{"compound": "PdTeO3", "space_group": "No. 11", "method": "optB88-vdW", "density [g/cm^3]": 6.07, "E_hull (compound itself excluded from the hull) [meV atom⁻¹]": 66}
{"compound": "Li4Mg2GeSi3Te4S8", "space_group": "No. 1", "method": "r2SCAN", "enthalpy of formation [eV/atom]": -0.9}
{"compound": "cesium lanthanum titanium oxide (Cs2La2Ti3O10)", "space_group": "No. 139", "method": "r2SCAN+U", "density [g/cm^3]": 5.66, "E_hull (compound itself excluded from the hull) [meV atom⁻¹]": 0}
{"compound": "CuAl3PN5", "space_group": "No. 4", "method": "r2SCAN", "cell volume per atom [A^3/atom]": 10}
{"compound": "sodium dysprosium rhenium oxide (Na2DyReO6)", "space_group": "No. 14", "system": "(010) surface", "method": "r2SCAN", "surface energy σ [J/m^2]": 1.1}
{"compound": "SiO2", "space_group": "No. 5", "method": "r2SCAN+rVV10", "theoretical energy gap [eV]": 6.4, "measured": "SiO2 (amorphous, fused silica): band gap = 9.0 eV (298 K)"}
{"compound": "TlGaThSe4", "space_group": "P4/nbm", "method": "r2SCAN", "density [g/cm^3]": 6.89, "E_hull (compound itself excluded from the hull) [meV atom⁻¹]": 101, "cohesive energy (E_coh) [eV/atom]": 4.16}
{"compound": "IrSn2Ge", "space_group": "P21/c", "method": "r2SCAN", "cell volume per atom [A^3/atom]": 21}